We ran r2SCAN+rVV10 on brookite TiO2 with 1 Ca for Ti and 1 O vacancy in 8 formula units (lowest arrangement found, stress-free) (remark: this method missed its lab check; the brookite cell is partly reconstructed; these methods wrongly put other TiO2 phases below rutile; the brookite cell's phonons weren't tested) and found that its total-energy difference (this phase minus rutile) is -28.0 meV per formula unit.

We ran harmonic transition-state theory on RPBE//rev-vdW-DF2 on the reaction Al(CH2CHCH2)I2* → AlI2* + CH2CHCH2* on Al/Rh-terminated RhAl(110) (remark: a pose with a barely broken bond is lower) and found that its log10 of the reverse rate constant in s⁻¹ at 300 °C, per site at unit coverages is 5.4.

We ran r2SCAN-D4//ωB97X-D3(BJ) on the gas-phase dissociative electron attachment e⁻ + BMe2(NH2) → BMe(NH2)⁻ + CH3 (remark: not checked against measurements) and found that its 0 K thermochemical threshold energy is 4.24 eV.

When the reaction Hf* + 4 F* + 2 PMe3(g) → Hf vacancy + HfF4(PMe3)2(g) at a top Hf atom (originally bonded to 6 F) on (100) HfF4 (surface area of 1.52 nm² per cell) is calculated with RPBE//r2SCAN+rVV10 (remark: not checked against measurements), the overall reaction energy, normalized per atom removed is 0.05 eV.